Simulation summary

According to PBEsol, Ir2TiGa in Fm-3m has a mean atomic volume of 14 Å³ per atom.
At the PBEsol level, tetragonal Ga5Cu2Ti in I4/mmm, No. 139 shows a mean atomic volume of 14 Å³ per atom.
At the r2SCAN level, Mg3CuTi4N8 in P1 (on the lattice of Mg3CdTi4N8) shows an average nearest-neighbor distance ⟨dNN⟩ of 1.977 angstrom and an average of the 4 shortest interatomic distances from the Cu site of 2.097 angstrom.
At the HSE06 level, cubic Zn3PdBa in Pm-3m, No. 221 (at 4 GPa) shows a computed electronic band gap of 0.0 eV.
According to HSE06, rhombohedral Na2CsP in R3m, No. 160 has a computed smallest direct gap of 0.666 eV.
At the r2SCAN level, monoclinic ZnSb2SeSCl2 in Cm, No. 8 shows a mean atomic volume of 27 Å³ per atom.
At the HSE06 level, A15 AuV3 (-1% uniaxial strain along [110]) shows a DOS within ~0.2 eV of EF of 0.594 states/eV per atom.
According to r2SCAN, rhombohedral Pb2Se3 in R-3c, No. 167 (remark: doubtful: the cell's symmetry or starting geometry may have kept it from a lower structure) has a DOS within ~0.2 eV of EF of 0.843 states/eV per atom.
According to LDA, orthorhombic Zr2I5F in Amm2, No. 38 has a mean atomic volume of 35 Å³ per atom.
At the r²SCAN+D3(BJ) level, monoclinic PtTiTe4 in P2/m, No. 10 shows a shortest Ti–neighbor distance in the first coordination shell of 2.746 angstrom and a maximum first-shell bond length around titanium of 2.784 angstrom.
According to PBEsol+DMFT, tetragonal ZnMn6SiN2 in P4/mmm, No. 123 has a computed electronic band gap of 0.0 eV.
At the rev-vdW-DF2 level, orthorhombic germanium carbide in Imm2, No. 44 shows an E_f of 1.2 eV/atom.